When Cd2 Mg1 S1 Se2 (Imm2) is calculated with GGA-PBEsol, the Hill shear modulus is 15.93 GPa, the E_Hill is 43.45 GPa, the ν (Hill average) is 0.364, the speed of sound (longitudinal, polycrystalline) is 4.001 km/s and the v_t (polycrystal) is 1.853 km/s.
When phosphorus-site carbon (CP) in Al1 Ga2 N2 P1 (P63mc) (1/6 substitution) is calculated with PET-OMat-S (machine-learned potential), the substitution energy is 0.74 eV.
When phosphorus-site arsenic (AsP) (site 2 of 2) in P3 Se2 Te1 Y6 (P-1) (1/9 substitution) is calculated with SevenNet-0 (machine-learned potential), the substitution energy is 0.25 eV.
We ran DFT-LDA on selenium-site chlorine (ClSe) in a sheet of Se2 Te1 (1/24 substitution) and found that its net spin magnetic moment per cell is 1.001 μ_B and its maximum local spin moment is 0.245 μ_B.
When tellurium-site selenium (SeTe) (6-fold site) in O9 Te4 (R-3) (1/8 substitution) is calculated with RS-DDH, the theoretical widest band gap in the vicinity of the Fermi level is 3.536 eV and the theoretical energy separation between the highest filled and lowest empty states is 3.536 eV.
We ran DFT-LDA on the (100) surface of BaPtZn3 (I4mm) (4.4 Å film) and found that its theoretical band gap E_g is 0.00 eV.
We ran r²SCAN on a neutral cobalt vacancy (VCo) in Co2 Zn1 Zr1 (P4/mmm) (cell size N_atoms = 32) and found that its electronic density of states near the Fermi level (within about 0.4 eV) is 0.418 states/eV per atom.
We ran rVV10 on a two-dimensional structure of ordered WS1.5Te0.5 (Cm) (1 layer thick) and found that its E_form is -0.55 eV/atom.
When the (001) facet of Hf2 Mg1 O5 (Cmcm) (15.5 Å thick layer) is calculated with HSE06@PBE, the ionization potential (IP) is 6.66 eV.
When the (10-10) facet of Au3 Ni2 Pd1 Sn6 (P-3m1) (10.7 Å thick layer) is calculated with HSEsol, the electronic density of states near the Fermi level (within about 0.2 eV) is 0.393 states/eV per atom.
When the (10-10) facet of Al1 Co2 Si2 (P-3m1) (6.7 Å thick layer) is calculated with GGA-PBEsol, the WF is 4.81 eV.
We ran TM on the (100) facet of Al3 N4 Ti1 (I4/mmm) (8.2 Å thick layer) (remark: doubtful: it includes the strain energy of another functional's geometry) and found that its specific surface energy is 1.64 J/m^2.
We ran vdW-DF3-opt1 on the (110) facet of Bi2 Ni1 (Pa-3) (9.2 Å thick layer) and found that its theoretical band gap E_g is 0.00 eV.
When magnesium-site platinum (Pt_Mg) in spinel Mg2VO4 (1/8 substitution) is calculated with GGA-PBEsol, the a-axis lattice constant is 8.400 angstrom and the change in cell volume per atom is 2.482 %.
When the (100) surface of Co4Ni (C2/m) (3.5 Å film) is calculated with rev-vdW-DF2+SOC, the total magnetic moment per atom is 1.52 μB per atom.
When NbCr5RuPd (Pmm2) is calculated with GGA-PBEsol, the mass density is 9.015 g cm⁻³, the mean nearest-neighbor separation is 2.338 angstrom, the a-axis lattice constant is 4.673 angstrom, the b-axis length is 4.678 angstrom, the c-axis length is 4.722 angstrom and the average distance d_avg from Cr to the 14 nearest atoms is 2.724 angstrom.